Compound & Symmetry & Case & Method & Remark & ΔE$_f$ [eV] \\
\hline
Zr$_5$Pb$_3$As & P6$_3$/mcm & neutral $\mathrm{Vac_{Zr}}$ center (8-fold site), 36-atom host supercell, chemical potentials taken from the elemental phases & HSE06 hybrid DFT & doubtful: it includes the strain energy of another functional's geometry & 2.4 \\
La2ScAg & P4mm & neutral Sc-on-Ag antisite, 32-atom cell, from the pure elements & MACE-MPA-0 (machine-learned potential) & - & 0.9 \\
Cu$_2$GeTe$_3$ & P1 & neutral $\mathrm{Te_{Ge}}$ center (site 3 of 4), 24-atom host supercell, chemical potentials taken from the elemental phases & r2SCAN meta-GGA & - & 1.2 \\
Pb$_5$CdS$_3$Se$_3$ & Pmm2 & neutral $\mathrm{Cd_{i}}$ center, 24-atom host supercell, chemical potentials taken from the elemental phases & PET-OMAD-S (machine-learned potential) & - & 1.4 \\
MgLa$_2$Pd$_2$ & P4/mbm & neutral $\mathrm{He_{i}}$ center, 30-atom host supercell, chemical potentials taken from the elemental phases & PET-OMAD-S (machine-learned potential) & - & 0.8 \\
FePd$_3$ & I4/mmm & neutral $\mathrm{Vac_{Pd}}$ center (site 3 of 3), Pd-rich environment, 32 atoms per supercell & DFT (PBEsol) & - & 1.6 \\
Cd4SSeTe2 & P-4m2 & neutral Te-on-Se antisite, 32-atom cell, from the pure elements & WC & doubtful: it includes the strain energy of another functional's geometry & 0.4 \\
Pd$_2$AuSn$_4$ & R-3m & neutral $\mathrm{Sn_{Au}}$ center, 28-atom host supercell, chemical potentials taken from the elemental phases & PET-MAD-S 1.6 (machine-learned potential) & - & 0.6 \\
Ca5Mg & P-62m & neutral Ca vacancy (next to 9 Ca and 3 Mg), 36-atom cell, Mg-rich & DFT-LDA & doubtful: it includes the strain energy of another functional's geometry & 1.1 \\
TaRu$_3$B & Pm-3m & neutral $\mathrm{Ta_{i}}$ center, 40-atom host supercell, chemical potentials taken from the elemental phases & PET-OMat-S (machine-learned potential) & - & 4.8 \\
Li3BaTa4O12 & Im-3 & neutral O vacancy, 40-atom cell, from the pure elements & TM & doubtful: it includes the strain energy of another functional's geometry & 6.6 \\
HfTi3C2 & P-3m1 & neutral C vacancy (next to 6 Ti), 36-atom cell, from the pure elements & r2SCAN meta-GGA & - & 3.0 \\
MgAg$_2$MnO$_4$ & P2/m & neutral $\mathrm{Vac_{Ag}}$ center (site 1 of 2), 32-atom host supercell, chemical potentials taken from the elemental phases & HSE06 hybrid DFT & doubtful: it includes the strain energy of another functional's geometry & 2.2 \\
Zr3PbO8 & I-42m & neutral Zr vacancy (8-fold site), 24-atom cell, from the pure elements & SevenNet-0+D3(BJ) (machine-learned potential) & - & 14.7 \\
Cs5AuO2Se & P4/mmm & neutral Se-on-Au antisite, 36-atom cell, from the pure elements & r2SCAN+D4 & doubtful: it includes the strain energy of another functional's geometry & 0.2 \\
Ti$_5$CuAl$_4$ & P4/mmm & neutral $\mathrm{Vac_{Cu}}$ center, 40-atom host supercell, chemical potentials taken from the elemental phases & GAM & doubtful: it includes the strain energy of another functional's geometry & 2.4 \\
InGa$_5$Al$_2$N$_8$ & P-4m2 & neutral $\mathrm{Al_{i}}$ center, 32-atom host supercell, chemical potentials taken from the elemental phases & HSE06 hybrid DFT & doubtful: it includes the strain energy of another functional's geometry & 6.3 \\
ScCu$_4$P$_2$ & P4$_2$/mnm & neutral $\mathrm{P_{Cu}}$ center, 28-atom host supercell, chemical potentials taken from the elemental phases & DFT (PBEsol) & - & 1.8 \\
ScSbSe$_2$Te & P1 & neutral $\mathrm{Vac_{Sc}}$ center (next to 3 Se and 3 Te), 30-atom host supercell, chemical potentials taken from the elemental phases & HSE06+D3(BJ) & doubtful: it includes the strain energy of another functional's geometry & 5.4 \\
Ga$_4$PAs$_2$Sb & Amm2 & neutral $\mathrm{Vac_{P}}$ center, 32-atom host supercell, chemical potentials taken from the elemental phases & DFT (PBEsol) & - & 3.3 \\
AcPtI & - & neutral $\mathrm{I_{Pt}}$ center in a sheet, 24-atom host supercell, chemical potentials taken from the elemental phases & r2SCAN+rVV10 & - & 0.8 \\
HfNi$_7$As$_2$ & I4/mmm & neutral $\mathrm{Vac_{Ni}}$ center (4-fold site), 50-atom host supercell, chemical potentials taken from the elemental phases & HSE06 hybrid DFT & doubtful: it includes the strain energy of another functional's geometry & 0.1 \\
Sr$_2$Mg$_2$SiGe & P4mm & neutral $\mathrm{Vac_{Si}}$ center, 24-atom host supercell, chemical potentials taken from the elemental phases & r2SCAN meta-GGA & - & 2.6 \\
RbMg$_4$Sb$_3$ & R-3m & neutral $\mathrm{Vac_{Mg}}$ center (3-fold site), 32-atom host supercell, chemical potentials taken from the elemental phases & N12 & - & 1.9 \\